Ga vacancy near the interface between HfO2 and GaAs(110), 5.0 Å into the GaAs from interface 2, the lower (110) face of GaAs against HfO2, at a site bonded to 4 As, Fermi level at the VBM of GaAs, against α-Ga by r2SCAN (remark: one site in one model; the defect moves or rebonds away from this site; not checked against measurements) => formation energy, charge state +3 3.97 eV, formation energy, charge state +2 3.93 eV, formation energy, charge state +1 3.36 eV, formation energy, charge state 0 3.87 eV
3C-SiC, P_{Si}–H_{i}, 3C polytype, charge 0, C3v symmetry, local vibrational mode: the 3rd highest of 4 found about its light atoms, mostly of atoms other than the defect's H and P, 2-fold degenerate, in a phonon gap by r2SCAN (remark: the defect has a further local mode, which wasn't calculated) => fraction of the mode's kinetic energy on a C atom 1.84 Å from the defect's P atom (largest fraction among 3 such atoms) 0.15, fraction of the mode's kinetic energy on a C atom 1.84 Å from the defect's P atom (2nd largest fraction among 3 such atoms) 0.12, 3rd largest fractional contribution to the mode kinetic energy among the 3 C neighbors 1.84 Å away from the P of the defect 0.11, squared amplitude of the normalised mass-weighted eigenvector on a nearby C atom (highest value among 3 such atoms) 0.06, kinetic energy distribution (KED) fraction for one carbon atom 1.90 Å from the defect's phosphorus 0.06, normalized kinetic energy distribution (KED) weight of the C atom contributing 2nd most to the mode out of 3 nearby 0.05
N-covered W(110) at a coverage of 4.7 N atoms/nm², starting from the clean surface, reaction 1/2 N2(g) → N(surface), A = 0.85 nm² per surface cell by r2SCAN+rVV10 (remark: this method missed its lab check) => coverage-averaged reaction energy, 0 → this coverage -2.18 eV, mean ΔE_rxn from 3.5 nm⁻² up to this coverage -1.89 eV
Ge(111) with one H on each top Ge atom, etch step (*Ge)3GeCl + H2O(g) → (*Ge)2GeCl(OH) + *GeH (H2O breaking the Ge-Ge back bond), A = 1.25 nm² per surface cell by r2SCAN+rVV10 => d_Ge-O (new bond, product) 1.80 Å, d_Ge-H (new bond, product) 1.55 Å
α-cristobalite SiO2(101) with 4.9 single silanols per nm², band of the skeletal bend at C bonded to three C and Ru (mixed with the C-C stretch of CH3 bonded to C; the highest in wavenumber of 4 such; one mode per cell) at the reacting site after the step O-H* + Ru(EtCp)(dmpd) → O-Ru(dmpd)* + EtCpH (dmpd = 2,4-dimethylpentadienyl), 1.6 nm² cell by PBEsol (remark: not checked against measurements; the product may have lower forms; rough, from few k-points) => I_IR per cell (in-plane, x + y) 1.0 km/mol
reaction CuI* → Cu* + I* on Al-terminated θ-CuAl2(001) precovered with 6.8 I per nm², lateral cell area: 1.46 nm² by r2SCAN+rVV10//rev-vdW-DF2 (remark: the same calculation in rev-vdW-DF2 missed its lab check on clean surfaces' barriers; the saddle has no imaginary mode on a rigid slab; the surface itself rearranges; the saddle is mainly another motion than the bond's breaking; a reactant or product has no intact minimum) => E_TS relative to the gas-phase reactant -2.26 eV, change in transition-state energy from the clean surface, with both energies relative to the gas 1.13 eV
DB_In (back bonds to 2 P + 1 O) near the HfO2/InP interface on the In-terminated (001) face of InP, bottom cation-terminated (001) InP/HfO2 interface #2, site 1.0 Å into InP by HSE06 (remark: one site in one model; one charge is only metastable; the carrier is trapped on other atoms nearby; this method failed its lab check on Si and SiC) => defect transition level (+1/-1) above E_V of InP 1.80 eV, energy from the +1/-1 defect transition level up to the InP CBM -0.47 eV, thermodynamic transition level ε(+1/-1) relative to the valence band maximum of amorphous HfO2 3.33 eV, (+1/-1) charge transition level below the CBM of amorphous HfO2 2.22 eV
Si2H6* decomposition to 2 SiH3* on the (110) surface of molybdenum already carrying 2.3 cyclopentadienyl (Cp) groups per square nanometer, lateral cell area: 1.75 nm² by optB88-vdW//rev-vdW-DF2 (remark: not checked against measurements; an adsorbed state may be short-lived; it may split as it lands) => reaction energy for separately adsorbed reactants and products -3.83 eV
gaseous Hdmap, name: 1-dimethylamino-2-propanol by G0W0@ωB97X-D3(BJ)//ωB97X-D3(BJ) (remark: not checked against measurements) => binding energy of occupied level 15 counted down from the HOMO, degenerate levels counted once 20.3 eV, binding energy of occupied level 16 counted down from the HOMO, degenerate levels counted once 23.0 eV, binding energy of occupied level 17 counted down from the HOMO, degenerate levels counted once 24.6 eV, binding energy of occupied level 18 counted down from the HOMO, degenerate levels counted once 28.8 eV, binding energy of occupied level 19 counted down from the HOMO, degenerate levels counted once 31.3 eV
In-Ga-Zn oxide (amorphous, 2:1:2 metal atomic ratio), O atom (bonded to 2 Ga and 1 Zn; 2.65 Å from the defect) at an O vacancy holding one H (charge +1; as H on metal; the missing O was bonded to 2 In and 1 Zn; nearest metals In at 2.0 Å, Zn at 2.1 Å, In at 2.1 Å, Zn at 2.9 Å and Ga at 3.6 Å) by HSE06 on r2SCAN geometries (remark: such values missed their lab check; a learned potential made the glass) => ¹⁷O QCC (C_Q) 6.21 MHz
SiCl3–Cl bond-breaking step SiCl4* → SiCl3* + Cl* on Ni-terminated δ-Ni2Si(100) (b < a < c) with 15.3 Si nm⁻² preadsorbed, lateral cell area: 1.05 nm² by RPBE//rev-vdW-DF2 (remark: the reactant is unbound in this method, so this means little) => E_a from the adsorbed reactant 0.91 eV
a single Zr adatom at an A step (with a square microfacet) of Cu(111) by transition-state theory on PBEsol with r2SCAN+rVV10's prefactor (remark: the same calculation in r2SCAN+rVV10 missed its lab check on barriers; the adatom is metastable, as it's lower once it enters or rearranges the surface; the prefactor is assumed, and may be tenfold off) => exchange rate per path for step descent at 25 °C 4.4e+08 s⁻¹, exchange rate per path for step descent at 100 °C 2.3e+09 s⁻¹, exchange rate per path for step descent at 250 °C 1.5e+10 s⁻¹, exchange rate per path for step descent at 400 °C 4.3e+10 s⁻¹
polar Pca2₁ phase of HfO2 with 12.5 cat.% Ce, epitaxially strained to the (001) plane of the polar phase at +2% biaxial strain, in its own lowest-energy orientation, single Hf28Ce4O64 SQS by r2SCAN+rVV10 (remark: not checked against measurements) => relative energy (polar Pca2_1 film = 0) -13.7 meV per formula unit
N on O's site near the interface of Al2SiO5 on GaN(0001), 0.8 Å into the amorphous Al2SiO5 from interface 1, the Ga face, (0001), of GaN against Al2SiO5, at a site bonded to 2 Al + 1 Ga by HISS (remark: one site in one model; shallow levels aren't counted) => q(E_F = E_VBM), GaN 3 e, equilibrium charge state with E_F at the conduction band edge of GaN -1 e
a shorted capacitor of polar (Pca21) Hf0.5Zr0.5O2 (001) between O-ended RuO2(100) electrodes, 10 cation planes thick, ordered alloy, rutile RuO2 strained to fit the film, abrupt single-domain model, polarization counted from cubic fluorite by r2SCAN+rVV10 (remark: the same calculation in HSE06 missed its lab check; sensitive to spin) => n-type SBH (polarization away from the interface) 3.59 eV, electron barrier height for polarization directed toward the interface 1.96 eV, φ_Bp at the interface where P points from the electrode into the film 1.00 eV, E_F − E_V at the interface that the polarisation points towards 2.62 eV
reaction Ru(cymene)(tmm)* → Ru(CH2C(CH)CH2)(cymene)* + H* on Ru(0001) precovered with 7.5 O per nm², 1.59 nm² cell, cymene: p-cymene, tmm: trimethylenemethane by optB88-vdW//rev-vdW-DF2 (remark: the same calculation in rev-vdW-DF2 missed its lab check on clean surfaces' barriers; any barrier to entering the layer is left out) => E_TS relative to the gas-phase reactant -1.14 eV
amorphous InGaZnO4 with 6.9 OH per nm², band of the rock of CH3 bonded to Si (the 3rd highest in wavenumber of 3 such; one mode per cell) at the reacting site after the step O-H* + SiMe3(NMe2) → O-SiMe3* + HNMe2, 1.2 nm² cell by PBEsol (remark: not checked against measurements; one small patch, and a learned potential made the glass; the product may have lower forms; rough, from few k-points) => I_IR per cell (in-plane, x + y) 0.2 km/mol
a-Al2O3/a-In3GaZn2O8 stack, O atom (bonded to 1 Zn at 1.94 Å, 1 Ga at 1.99 Å and 1 In at 2.19 Å; 3.1 Å from the defect's centre; 2.7 Å into the amorphous In3GaZn2O8 from the interface) at an O vacancy with added N (charge -1; 0.1 Å into the amorphous In3GaZn2O8 from the interface) in a stack by HSE06 (remark: one small model of the interface) => IAO atomic charge of oxygen in the electronic ground state -0.99 e
Al(N(CH3)2)2Br on an Al-terminated D0₂₃-ZrAl3(110) slab by optB88-vdW//rev-vdW-DF2 (remark: the same calculation in rev-vdW-DF2 missed its lab check) => binding energy to the surface (negative if bound) -3.06 eV, formation energy with Al(s), HBr(g), CH4(g), NH3(g) and H2(g) as reference species -1.18 eV
zinc-blende InP (F-43m), N on P's site next to interstitial H, charge 0, spin 1/2, about C3v symmetry, nucleus: P with 4 In at 2.56 to 2.59 Å, 4.92 Å from the atom with the most spin, mean of 6 alike by DD-PBE0 on HSE06 geometries => net spin within the atom's Voronoi cell 0.007 electrons
amorphous Ga-Zn oxide (Ga:Zn = 5:1), Ga atom (with a share of the trapped electrons; neighbours O at 1.90, 1.91 and 1.97 Å; nearest metal Zn at 2.46 Å; 2.39 Å from the defect) at interstitial H (charge -1; as a hydroxyl; nearest metals Ga at 2.4 Å, Ga at 2.5 Å, Zn at 2.8 Å, Ga at 2.9 Å and Ga at 3.0 Å) by HSE06 on r2SCAN geometries (remark: such values missed their lab check; a learned potential made the glass; metals trap two of the electrons; includes a lasting rearrangement of the glass) => ⁷¹Ga quadrupole coupling constant (C_Q) -31.8 MHz, electric field gradient asymmetry parameter 0.32
cubic Ir (Fm-3m, No. 225), [1-12] step on the (110) surface, no reconstruction, monolayer-high, from the (5 3 -1) vicinal surface with 4.4 Å wide terraces by PBEsol (remark: the same calculation in r2SCAN+rVV10 missed its lab check) => formation energy per step-edge period 345 meV, step line energy 73.4 meV/Å
the aqueous cleavage of the Si-N bond of Si(OSiH3)2(NH2)-NHSiH3 (a cluster model of silicon oxynitride) by two HF, 3 further explicit waters, etchant at 1 mol/L, its parts already together, associative path by LC-ωPBE-D3(BJ)/SMD//B3LYP-D4 (remark: this method missed its lab check; in ωB97M-V/SMD it lies below a neighboring minimum, so is no barrier from that side) => Gibbs free energy of TS3 (Si-F bond formation) relative to the separated reactants at 25 °C -18.7 kJ mol⁻¹, ΔG(TS4) vs. separated reactants (Si–N cleavage, 25 °C) -46.9 kJ mol⁻¹
first transition state in the aqueous cleavage of the Si-H bond of SiH-H on an edge of a ten-atom cage cut from silicon and capped with H, as on a (100) face (a cluster model of silicon) by NH2O⁻, 3 further explicit waters, etchant at 1 mol/L, associative path; at this point: Si-O forms by B3LYP-D4/C-PCM => internuclear distance of the scissile Si–H bond to the leaving group 1.487 Å, imaginary frequency magnitude 70 cm-1, forming Si–O bond distance 2.452 Å, bond angle between the attacking and departing groups 74 °